{"formula": "LuMoO₄", "sg": "C2/c", "xc": "r2SCAN, Reuss's bound at 300 K", "B_R (300 K, r2SCAN) [GPa]": 163.4}